Computed values

GGA-PBEsol run on YVO4 (space group C2/c), Ta-on-Y substitution (Ta(Y)), substituted fraction x = 1/4 (remark: doubtful: it relaxed to a cell whose proportions differ from the given one's by over 8%) finished: calculated maximum gap around the Fermi energy = 2.156 eV, calculated HOMO-LUMO energy gap ΔE_HL = 0.000 eV; vs observed: undoped YVO4 (I41/amd): band gap 3.7 eV (phosphor host, Eu activated)
r2SCAN meta-GGA run on CrCo3, (0001)-oriented slab, thickness ~8 Å, Fe replacing the outermost Co atoms (remark: doubtful: the cells may be in different spin or electronic states, so their differences needn't come from the stated change) finished: density of states within about 0.2 eV of the Fermi energy = 0.599 states/eV per atom, spin polarization around the Fermi energy = -66.30 %, largest single-site spin moment (m_max) = 3.141 Bohr magnetons
HSE06 hybrid DFT run on Pd3Cu (space group P63/mmc), (0001) surface, 8.9 Å film finished: density of states within about 0.2 eV of the Fermi energy = 0.630 states/eV per atom
HSE12s run on Pd2NiAu (space group R-3m), (11-20)-oriented surface, d_slab = 6.9 Å finished: total magnetic moment per atom = 0.48 μ_B/atom
GW (G0W0@PBE) run on Cs2SrCdCl6 (space group Fm-3m), neutral antisite Cd on the Sr sublattice (CdSr), 40-atom host supercell finished: calculated maximum gap around the Fermi energy = 5.341 eV, calculated HOMO-LUMO energy gap ΔE_HL = 5.341 eV
BEEF-vdW run on HfTaGe (space group Pnma) finished: volume = 18.3 Å³/atom
GGA-PBEsol run on Ga3AlP4 (space group I-42m) finished: calculated maximum gap around the Fermi energy = 1.474 eV, calculated HOMO-LUMO energy gap ΔE_HL = 1.474 eV
GGA-PBEsol run on Mg3Ga (space group Cmcm) finished: volume = 20.4 Å³/atom